Computed values

Ta₂VGeSi₅ (C2) by PET-OMat-S (machine-learned potential) → lowest optical-branch frequency at the BZ center (negative for an imaginary mode) 114.3 1/cm
Ge₃SeS₅ (P3m1), with the lattice vectors of Pt₃SeS₅ by rVV10 → lowest optical-branch frequency at the BZ center (negative for an imaginary mode) 36.88 1/cm
SrSnTe₂ (R3̄m) by GGA-PBEsol → lowest optical-branch frequency at the BZ center (negative for an imaginary mode) 62.94 1/cm
GaAl₄PSb₄ (R3m), +3% (0001) biaxial strain, out-of-plane dimension fixed by GGA-PBEsol → lowest optical-branch frequency at the BZ center (negative for an imaginary mode) 37.16 1/cm